First-principles data

[r²SCAN-D4//ωB97X-D3(BJ)] gas-phase formation of SiHCl2OCHO and HCl from SiHCl3 and HCOOH by protonolysis: reaction enthalpy at 298 K = 5.0 kJ/mol
[a collision-limit estimate on PBE0-D3(BJ)] gas-phase reaction [Sr(NEtMe)2]2 → 2 Sr(NEtMe)2 (remark: not checked against measurements): log10 of an upper bound on the high-pressure rate constant in s⁻¹ (200 °C) = -6.5, log10 of an upper bound on the high-pressure rate constant in s⁻¹ (300 °C) = -1.9, log10 of an upper bound on the high-pressure rate constant in s⁻¹ (400 °C) = 1.2
[r²SCAN] amorphous In-Ga-Zn oxide (In:Ga:Zn = 4:1:1), In atom (bonded to 6 O at 2.07 to 2.30 Å), defect-free, quenched sample 4 (remark: such values missed their lab check, which had only other elements; a learned potential made the glass): quadrupole coupling C_Q of ¹¹⁵In = 159 MHz, field-gradient asymmetry η = 0.74
[HSE06-D3(BJ)//r²SCAN+rVV10] amorphous Al2O3 surface with an OH density of 7.2 nm⁻², reaction O-H* + WF6 → O-WF5* + HF at a full inhibitor layer of bis(dimethylamino)dimethylsilane (bound by SiMe2(NMe2)2 + H* → SiC4H12N* + C2H7N; 1.8 per nm²), less one molecule per cell,, 1.11 nm² of surface per supercell (remark: not checked against measurements; one patch of a glass that a learned potential made; the slab has a lower form): transition-state energy (relative to the separated reactants) = -0.30 eV, activation barrier (from the adsorbed state) = 0.75 eV, shift of the transition-state energy by the inhibitor (inhibited less uninhibited surface, each at its best site) = 0.40 eV
[r²SCAN+rVV10] amorphous Ta2O5 with 4.7 OH per nm², reaction O-H* + Ru(EtCp)2 → O-Ru(EtCp)* + EtCpH (Ru(EtCp)2 = bis(ethylcyclopentadienyl)ruthenium) at a full inhibitor layer of bis(dimethylamino)dimethylsilane (bound by SiMe2(NMe2)2 + H* → SiC4H12N* + C2H7N; 3.1 per nm²), less one molecule per cell,, 1.27 nm² cell (remark: not checked against measurements; one patch of a glass that a learned potential made; the slab has a lower form): reaction energy (from the separated reactants to the adsorbed products) = 0.66 eV, reaction energy (from the separated reactants to the separated products) = 2.03 eV
[PBE0-D3(BJ)/SMD//B3LYP-D4 with no outer waters] reaction [Sn(OH)6]²⁻ + H4SiO4 ⇌ [Sn(H3SiO4)(OH)5]²⁻ + H2O in aqueous solution, ligand, in any protonation state: silicate (remark: not checked against measurements, and ωB97M-V/SMD's mean absolute error on binding constants is 8.1 log units): log10 of the equilibrium constant at 25 °C = 6.5
[r²SCAN-D4/SMD//B3LYP-D4] hydrolysis of the Ge–O bond in the GeO2 cluster model Ge(OH)3-OGe(OH)3 by H2O in aqueous solution, 3 additional explicit water molecules, pure water, associative mechanism (remark: this method missed its lab check; the change with temperature is unreliable): log10 of the Eyring rate per bond in s⁻¹ (80 °C, in pure water) = 6.5, log10 of the Eyring rate per bond in s⁻¹ (160 °C, in pure water) = 5.7
[ωB97M-V/C-PCM//B3LYP-D4] the aqueous cleavage of the Ti-N bond of Ti(OH)3-NHTi(OH)3 (a cluster model of the oxidised surface of a nitride of Ti) by water, 3 further explicit waters, in pure water, hydrolysis (remark: this method missed its lab check; the change with temperature is unreliable; the metal has fewer neighbors than in many solids, so may react far more easily than its film; the metal may hold too few waters; ωB97M-V's barriers on metals are below measured ones; forms with a further bridge, which can be much lower, were left out): log10 of the Eyring rate per bond in s⁻¹ (80 °C, in pure water) = 10.8, log10 of the Eyring rate per bond in s⁻¹ (160 °C, in pure water) = 11.5
[transition-state theory on HSE06-D3(BJ)//r²SCAN+rVV10] a-MoO3 surface (4.1 OH nm⁻²) representing the native oxide of molybdenum, reaction [C4H9S]* + HfCl4 → Cl* + [C4H9S]HfCl3 at a full inhibitor layer of butanethiol (bound by BuSH + OH* → C4H9S* + H2O; 4.1 per nm²), 1.46 nm² slab cell, gas phase at 10 Pa (remark: not checked against measurements; from a constrained structure, not a true saddle; one patch of a glass that a learned potential made; the products lie above the transition state; the separated products may be too high; with estimated vibrations): log10 of the net rate per site in s⁻¹, ignoring competing reactions (150 °C) = -14.5, log10 of the net rate per site in s⁻¹, ignoring competing reactions (250 °C) = -11.9, log10 of the net rate per site in s⁻¹, ignoring competing reactions (350 °C) = -10.1
[RPBE//r²SCAN+rVV10] initially clean Al(110) after adsorption of 8.9 N atoms per nm², reaction 1/2 N2(g) → N(surface), periodic surface cell, 0.90 nm² in area (remark: r2SCAN+rVV10 missed its lab check; a rebuilt layer, which a real surface needn't reach): mean reaction energy (from zero up to this coverage) = -1.37 eV, mean reaction energy (from 6.7 per nm² up to this coverage) = -1.96 eV
[ωB97M-V//ωB97X-D3(BJ)] gaseous Hf(MeCp)(NMe2), name: (dimethylamido)(methylcyclopentadienyl)hafnium (remark: a ground state's spin is unsure; spin-contaminated): Hf 6s share of the orbital emptied by vertical ionization = 50 %, Hf 5d share of the orbital emptied by vertical ionization = 44 %, root-mean-square radius of the orbital emptied by vertical ionization = 1.9 Å
[PBE0-D3(BJ)//ωB97X-D3(BJ)] prereaction complex for the insertion Nb(CH3)3Cl2(g) + SiH2(g) → Nb(SiH2Cl)(CH3)3Cl(g), multiplicity: singlet (remark: not checked against measurements): enthalpy at 298 K relative to the separated reactants = -109.4 kJ/mol
[r²SCAN+rVV10] chlorinated monoclinic HfO2(-111), with 9.2 Cl per nm², reaction Hf* + Cl* + CH3OH(g) → Hf(OCH3)* + HCl(g) at a top Hf atom (originally bonded to 4 O and 3 Cl), 1.31 nm² cell (remark: not checked against measurements; includes the strain of a crowded layer; may include a rearrangement of the surface): reaction energy of the ligand's uptake = -0.58 eV
[r²SCAN] amorphous 1:3:6 indium-gallium-zinc oxide, O atom (neighbours Zn at 1.89 Å (which has 2 O), Zn at 1.97 Å (4 O), Zn at 1.99 Å (4 O), Zn at 2.03 Å (4 O); 3.07 Å from the defect) at an O vacancy holding one H (charge 0; as H on metal; the missing O was bonded to 1 Ga and 3 Zn; nearest metals Zn at 1.8 Å, Ga at 1.9 Å, Zn at 2.2 Å, Zn at 2.7 Å and Zn at 3.5 Å) (remark: a learned potential made the glass; it may ionize in a larger cell; this form is never the stable one in HSE06): net s spin on the atom (in its PAW sphere) = 0.006 electrons, net p spin on the atom (in its PAW sphere) = 0.052 electrons
[r²SCAN + Boltzmann transport with a constant mean free path] C15 Ir2Y, r2SCAN lattice parameters and atomic positions (remark: this method missed its lab check; the mean Hall coefficient's sign depends on the scattering that is assumed): ordinary weak-field Hall coefficient at 295 K (negative if electron-like) = 6.89 ×10⁻¹⁰ m³/C
[r²SCAN with HSE06 band edges] rutile SnO2 [P42/mnm], C on O's site (remark: an unsure finite-size correction): zero phonon line (electron capture at charge +6) = 1.43 eV, relaxation energy (electron capture at charge +6) = 0.29 eV, mean phonon energy (electron capture at charge +6) = 35 meV, lower bound on the Huang Rhys factor (electron capture at charge +6) = 8.5, classical barrier to nonradiative capture (electron capture at charge +6) = 1.10 eV, emission width at 300 K (electron capture at charge +6) = 0.31 eV
[PBE0-D3(BJ)//ωB97X-D3(BJ)] gaseous Ni(EtCp), name: (ethylcyclopentadienyl)nickel (remark: not checked against measurements; a ground state's spin is unsure): adiabatic electron affinity = 0.73 eV, anion vertical detachment energy = 0.94 eV
[DD-r²SCAN] c-BN, S_N defect, lowest formation energy configuration for each q (remark: not checked against measurements): relaxation volume (charge +1, Fermi level at the valence band top) = 9.2 Å³, relaxation volume (charge +1, Fermi level at the conduction band bottom) = 9.8 Å³, slope of the formation energy with tensile biaxial strain in the (001) plane (charge +1, Fermi level at the valence band top) = -371 meV/%, slope of the formation energy with tensile strain under uniaxial stress along [110] (charge +1, Fermi level at the valence band top) = -187 meV/%
[GGA-PBEsol] trigonal Al3Ni2 [P-3m1], O atoms dispersed at random in the lattice interstices, defect-to-lattice-site ratio 3.0:100, DFT site search used to set the initial position (remark: the interstitials may not be on their most stable site; many interstitials left their starting site): root-mean-square displacement of the atoms from their lattice sites = 0.08 Å, largest principal strain against the perfect crystal at equal volume (in any cell, uncertain by up to 2 points) = 0.4 %, mean number of Al neighbors of an interstitial = 3.6, mean number of Ni neighbors of an interstitial = 1
[optB88-vdW//rev-vdW-DF2] step Ta(CH3)4Cl* + H* → Ta(CH3)3Cl* + CH4* on Al3Ta(110) with Al termination (remark: the same calculation in rev-vdW-DF2 missed its lab check; a lower path, on which other bonds change too, may exist; a lower minimum lies just before the saddle): activation barrier from the separately adsorbed reactants = 0.64 eV
[GGA-PBEsol] Te-doped polar orthorhombic HfO2 (Pca2₁) with Te on 12.5% of cation sites, 0 GPa, one Hf28Te4O64 quasirandom supercell, spatially uniform +P to −P switching, tetragonal pathway (remark: the same calculation in r2SCAN+rVV10 missed its lab check; the tetragonal structure is distorted; real films switch at far lower fields): intrinsic coercive field from the path's steepest slope (forward) = 32.2 MV/cm, intrinsic coercive field from the path's steepest slope (backward) = 20.6 MV/cm
[ωB97X-D3(BJ)] gas-phase ligand exchange Ir(acac)(CO)2 + Al(CH3)2Cl → IrCl(CO)2 + Al(acac)(CH3)2, acac: acetylacetonate: Ir-O distance (reacting bond in the first reactant) = 2.04 Å, Ir-O Mayer bond order (reacting bond in the first reactant) = 0.94, Hirshfeld charge on the Ir in the first reactant = 0.09 e, Al-Cl distance (reacting bond in the second reactant) = 2.11 Å, Al-Cl Mayer bond order (reacting bond in the second reactant) = 1.14, Hirshfeld charge on the Al in the second reactant = 0.58 e
[ωB97X-D3(BJ)] gaseous W(tBu)Cl5⁺, doublet, rearranged, cation of: (tert-butyl)pentachlorotungsten: Hirshfeld charge on the W atom = 0.55 e, least positive Hirshfeld charge on one Cl atom = -0.01 e, most positive Hirshfeld charge on one Cl atom = 0.07 e, Hirshfeld spin population on the W atom = 0.74, lowest Hirshfeld spin population on one Cl atom = 0.01, highest Hirshfeld spin population on one Cl atom = 0.10
[PBEsol ΔSCF on r²SCAN+rVV10 geometries] low-cristobalite SiO2 (101) facet terminated by single silanols at 4.9/nm², Hf atom (in Cl3H2Hf2O3; bonded to 3 O, and to 2 O of the surface) of the adsorbed product of the step Hf-O-H* + HfCl4 → Hf-O-HfCl3* + HCl (earlier: HfCl4 binds at O-H and loses Cl as HCl, then H2O replaces the grafted group's Cl with OH, releasing HCl (three times)), at a coverage of 0.61/nm² (remark: its lab check passed, but had no case like this; its calibration, in a metal, may not carry over; the product may have lower forms; less sure for a transition metal in a compound): core-level Hf 4f7/2 binding energy (from the vacuum level of the adsorbate-free surface, calibrated to one measured line) = 22.71 eV